Compound & Space group & System & Method & Result & experiment \\
\hline
In2SnS5 & P1 & on the lattice of In2SnSe5 & r2SCAN & min. optical phonon freq. at Γ (imag. as negative) 41.24 cm-1 & - \\
orthorhombic FrK3Br4 & Cmmm, orthorhombic & - & r2SCAN & volume 40.2 Å³/atom & - \\
Pb5C3Ge2 & I-4m2 & - & r2SCAN & ΔH_f 1.02 eV per atom & - \\
hexagonal GeSiC2 & P-6m2, hexagonal & +0.5% uniaxial strain along [1-100] & r²SCAN+D3(BJ) & strain energy per atom 0.499 meV atom⁻¹; tension-positive uniaxial stress 2.236 GPa & - \\
rhombohedral Ge2HfN4 & R3m, rhombohedral & - & HSEsol & calculated E_g (direct) 2.175 eV & - \\
tetragonal CaPd2P4 & I4/mmm, tetragonal & - & HSE06 & second-order elastic constant C44 14.16 GPa; Hill-averaged Poisson ratio 0.361 & - \\
SrCO3 & R3m & +1.5% uniaxial strain along [0001] & HSE06+BSE & exciton binding energy (lowest direct state) 2.146 eV; index of refraction n at a wavelength of 589 nm accounting for electron-hole attraction 1.757 & unstrained SrCO3 (Pnma): refractive index = 1.61 (at 589 nm) \\
rhombohedral CsClF6 & R-3m, rhombohedral & +1% uniaxial strain along [11-20] & r²SCAN+rVV10 & strain energy per atom 0.078 meV atom⁻¹; tension-positive uniaxial stress 0.147 GPa & - \\
trigonal HgZnSSe & P3m1, trigonal & +1% biaxial strain in the (0001) plane & PET-MAD-S 1.6+D3(BJ) (machine-learned potential) & volume 24.2 Å³/atom & - \\
tetragonal Co4NiPtGa6 & I4/mmm, tetragonal & - & HISS & volume 11.9 Å³/atom & - \\
ScAg5Si & P4/mmm & on the lattice of ScPt5Si & LDA & N(E) within ~0.2 eV of E_F 0.562 states/eV per atom & - \\
tetragonal Hf3TiCN3 & P4mm, tetragonal & - & PET-OMAD-S (machine-learned potential) & second-order elastic constant C44 131.0 GPa; Hill-averaged Poisson ratio 0.229; isotropic aggregate V_P 6.281 km s⁻¹; v_t (polycrystal) 3.726 km s⁻¹; elastic Debye temperature θ_D 549.9 K & - \\